DFT results

We ran DFT-r2SCAN on the CsCl-type RuAl (0 0 1)/(-2 2 1) asymmetric tilt GB (θ = 70.5° about [110]) (remark: without spin, though a magnetic state lies lower) and found that its excess volume per area is 0.32 Å, its shortest Al-Al distance is 2.57 Å, its shortest Al-Ru distance is 2.42 Å and its shortest Ru-Ru distance is 2.33 Å.